[r2SCAN+D3(BJ)] S2Se2SnV [P2/m], free-standing 2D crystal, 2 layers (remark: doubtful: the cells may differ in a second way, such as a distortion that only some of them made, so their differences needn't come from the stated change): magnetic moment = 0.17 μB/atom